First-principles data

compound & space group & case & theory & remark & result \\
\hline
atomic H adsorbed on Al-terminated RuAl(100) precovered with 14.9 H per nm² & - & 1.07 nm² cell & RPBE//rev-vdW-DF2 & the same calculation in rev-vdW-DF2 missed its lab check on clean surfaces & formation energy relative to H$_{2}$(g) -0.15 eV; change in adsorption energy relative to the clean surface (positive = weaker binding) 0.01 eV \\
gas-phase conversion of MoO$_{2}$Br$_{2}$ to MoO$_{2}$(PH$_{2}$)Br via protonolysis by PH$_{3}$ with release of HBr & - & - & transition-state theory with Eckart tunneling on r2SCAN-D4//ωB97X-D3(BJ) & the same calculation in ωB97M-V missed its lab check on rates & log₁₀ of the second-order rate constant (cm³ molecule⁻¹ s⁻¹) in the infinite-pressure limit at 100 °C -29.0; log₁₀ of the second-order rate constant (cm³ molecule⁻¹ s⁻¹) in the infinite-pressure limit at 200 °C -25.6; log₁₀ of the second-order rate constant (cm³ molecule⁻¹ s⁻¹) in the infinite-pressure limit at 300 °C -23.4; log₁₀ of the second-order rate constant (cm³ molecule⁻¹ s⁻¹) in the infinite-pressure limit at 400 °C -21.8 \\
indium gallium oxide (amorphous, 1 In per 2 Ga) & - & Ga atom (neighbours O at 1.91, 1.93, 1.94, 2.03, 2.09 and 2.20 Å; nearest metal Ga at 2.78 Å; 3.76 Å from the defect) at an O vacancy (charge +2; the missing O was bonded to 3 Ga; nearest metals Ga at 1.9 Å, Ga at 2.2 Å, Ga at 2.6 Å, In at 2.8 Å and Ga at 3.1 Å) & r2SCAN & such values missed their lab check; a learned potential made the glass; includes a lasting rearrangement of the glass & quadrupole interaction constant C_Q of the ⁷¹Ga nucleus -18.5 MHz; η$_{Q}$ 0.64 \\
the reaction CH3OH* → CH3* + OH* on Mo(110) precovered with 7.1 CO per nm² & - & 1.12 nm² cell & harmonic transition-state theory on RPBE//rev-vdW-DF2 & a lower path, on which other bonds change too, may exist & log10(k$_{f}$/s⁻¹) at 200 °C -0.3; log10(k$_{f}$/s⁻¹) at 300 °C 2.2; log10(k$_{f}$/s⁻¹) at 400 °C 4.0; lg(k$_{rev}$/s⁻¹) at 300 °C, site-normalised, unit coverages -9.2 \\
cubic Sc$_{2}$O$_{3}$ & No. 206 & V$_{Sc}$-H$_{i}$ complex, charge 0, C1 symmetry & HSE06 at r2SCAN's lattice & - & H–O bond length at the defect 0.977 Å; H···O distance from the defect H atom to the nearest acceptor it points toward 1.994 Å; O-O bond distance at the defect site 1.470 Å \\
gas-phase ligand exchange Mo((CH3)3CN)2Cl2 + BH3 → MoH((CH3)3CN)2Cl + BH2Cl & - & - & collision-limit rate theory on r2SCAN-D4//ωB97X-D3(BJ) & not checked against measurements; no saddle was found, and the real rate may be far lower; the pair may be trapped as a complex & log10 of the upper-bound bimolecular rate constant in cm³/(molecule·s) at 100 °C (high-pressure limit) -12.5; log10 of the upper-bound bimolecular rate constant in cm³/(molecule·s) at 200 °C (high-pressure limit) -11.5; log10 of the upper-bound bimolecular rate constant in cm³/(molecule·s) at 300 °C (high-pressure limit) -10.9; log10 of the upper-bound bimolecular rate constant in cm³/(molecule·s) at 400 °C (high-pressure limit) -10.5 \\
Si-O bond breaking by H2O in the water-solvated SiH(GeH$_{3}$)$_{2}$-OH cluster model of SiGe & - & 3 further explicit waters, in pure water, associative path & LC-ωPBE-D3(BJ)/SMD//B3LYP-D4 & this method missed its lab check; in ωB97M-V/SMD it lies below a neighboring minimum, so is no barrier from that side & Gibbs activation energy ΔG‡ of TS1 measured from the separate reactants (2 H transfers with formation of the Si-O bond, 25 °C) 89.4 kJ mol⁻¹; ΔG(TS2, Si–O cleavage + 2 H transfers) vs. separated reactants at 25 °C 88.8 kJ mol⁻¹ \\
low-cristobalite SiO$_{2}$(101) (single-silanol coverage: 4.9 nm⁻²) & - & gain peak (mostly the O-H stretch of weakly hydrogen-bonded OH bonded to Si) in the infrared difference spectrum (after less before, reacting groups only, field normal to the surface, 20 cm-1 line width) of the step O-HfCl3* + O → O-HfOCl2* + Cl (earlier: HfCl4 binds at O-H and loses Cl as HCl), 1.6 nm² cell & r2SCAN+rVV10 & such values missed their lab check in r2SCAN+rVV10; the product may have lower forms & harmonic normal-mode frequency 3753 cm-1 \\